We ran HSE on Pd replacing Te (6-fold site) in Te4O9 [R-3, no. 148] (sublattice concentration 1/8) and found that its theoretical largest Eg near the Fermi energy is 2.263 eV, its theoretical occupied-unoccupied gap is 0.000 eV, its net spin magnetisation per cell is 2 μB and its highest spin magnetic moment among all atomic sites is 0.206 μB.
We ran HSE on ordered Sn0.125Ge0.875 [Pm, no. 6] and found that its mean density of states in a window of roughly ±0.4 eV centred on EF is 0.027 states/eV per atom.
We ran GGA-PBEsol on a neutral As vacancy defect (site 5 of 6) in In2BAs3 [P3m1, no. 156] (48-atom supercell, referenced to the pure elements) and found that its energy of formation is 1.3 eV.
We ran r²SCAN on TaMoRuCo4Rh [Amm2, no. 38] and found that its mean density of states in a window of roughly ±0.4 eV centred on EF is 0.797 states/eV per atom and its mixing energy relative to TaMoRuCo5 and TaMoRuRh5 in the Amm2 structure is 1.610 meV atom⁻¹.
We ran optB86b-vdW on a (100) slab of YGe [Pnma, no. 62] (15.8-Å-thick slab) and found that its mean density of states in a window of roughly ±0.2 eV centred on EF is 0.666 states/eV per atom.
We ran SevenNet-l3i5 (machine-learned potential) on Sc8Ir2Cu3AuIn2 [Pm, no. 6] and found that its polycrystalline transverse sound velocity is 1.610 km/s and its Debye temperature (elastic) is 203.1 K.
When neutral Co at an interstitial site in 4H-SiC (72-atom supercell, referenced to the pure elements) is calculated with DFT-LDA (remark: doubtful: it includes the strain energy of another functional's geometry), the energy of formation is 4.3 eV.
When a neutral Al vacancy defect (11-fold site) in Ir3Al4 [R-3m, no. 166] (28-atom supercell, Al-rich conditions) is calculated with PET-OMat-S (machine-learned potential), the energy of formation is 3.6 eV.